[DD-PBE0 on HSE06 geometries] gallium mononitride, nearest-neighbor Cd_{Ga}–Mn_{Ga} pair, charge -1, spin 2, about Cs symmetry, nucleus: Ga with 4 N at 1.91 to 1.95 Å, 3.21 Å from the atom with the most spin, mean of 2 alike (remark: the isotropic part lacks core polarization): A_iso(⁶⁹Ga) = 11.2 MHz, Ga-69 dipolar hyperfine constant A_dip (A∥ = A_iso + 2A_dip) = 0.76 MHz